DFT results

[SevenNet-0+D3(BJ) (machine-learned potential)] Ga5InP6 (Pm, No. 6), neutral Li interstitial, relative to the pure elements, supercell of 24 atoms: E_form = -0.70 eV
[HSE] GaIn3P2Sb2 (R3m, No. 160), neutral In-on-Ga antisite defect, relative to the pure elements, supercell of 32 atoms (remark: doubtful: it includes the strain energy of another functional's geometry): E_form = 0.30 eV
[GGA-PBEsol] Sn2AlZr5 (C2/c, No. 15), neutral native Zr interstitial, relative to the pure elements, supercell of 32 atoms: E_form = 3.43 eV
[GGA-PBEsol] Ga6Ni4Ba (P-6m2, No. 187), neutral Ni vacancy (8-fold site), relative to the pure elements, supercell of 33 atoms: E_form = 1.14 eV
[r²SCAN] Al3FeZr3Si2 (P31m, No. 157), neutral Si vacancy, relative to the pure elements, supercell of 27 atoms: E_form = 2.41 eV
[DFT-LDA] SnHf2S3Se3 (P3m1, No. 156), neutral S vacancy (site 2 of 3), relative to the pure elements, supercell of 63 atoms (remark: doubtful: it includes the strain energy of another functional's geometry): E_form = 1.93 eV
[SevenNet-0 (machine-learned potential)] InZnF5 (C2/c, No. 15), neutral In-on-Zn antisite defect, relative to the pure elements, supercell of 28 atoms: E_form = -0.26 eV
[r2SCAN+D3(BJ)] VNbI6 (P-31m, No. 162), neutral Cu interstitial, relative to the pure elements, supercell of 24 atoms (remark: doubtful: the run may have ended in a false, metastable or unconverged electronic or spin state): E_form = 1.23 eV
[GGA-PBEsol] ZrHfCTe (P6_3mc, No. 186), neutral native C interstitial, relative to the pure elements, supercell of 32 atoms: E_form = 2.25 eV
[GGA-PBEsol] Ti4N2PSb (P-6m2), neutral Sb-on-P antisite, 32-atom cell, from the pure elements: E_form = 2.29 eV
[rVV10] MnS2O6F2 (P-3), neutral O vacancy, 33-atom cell, from the pure elements: E_form = 2.25 eV
[MACE-MPA-0 (machine-learned potential)] Ti7TaC4 (R3m), neutral N interstitial, 24-atom cell, from the pure elements: E_form = -3.76 eV